Computed values

[vdW-DF2] Sr2MnPt3Si4 (C222), Pd substituting for Pt (4-fold site), 1 in 9: electronic density of states near the Fermi level (within about 0.4 eV) = 0.565 states/eV per atom, spin polarization P close to the Fermi level = -6.72 %, total magnetic moment per cell = 7.93 μ_B, largest local spin magnetic moment μ_spin = 2.757 μ_B